{"compound": "gaseous BF3", "method": "PBE0-D3(BJ)", "B-F distance (centre to ligand) [Å]": 1.311, "intrinsic atomic orbital charge on the central B [e]": 1.07, "Bader charge on the central B [e]": 2.48}
{"compound": "gaseous BF(OH2)⁺", "system": "doublet, cation of: aquafluoroboron", "method": "ωB97X-D3(BJ)", "B-F distance [Å]": 1.274, "B-O distance [Å]": 1.474, "F-B-O angle [degrees]": 115}
{"compound": "gaseous BF(NH2)⁻", "system": "singlet, anion of: amidofluoroboron", "method": "ωB97X-D3(BJ)", "B-F distance [Å]": 1.407, "B-N distance [Å]": 1.442, "F-B-N angle [degrees]": 107}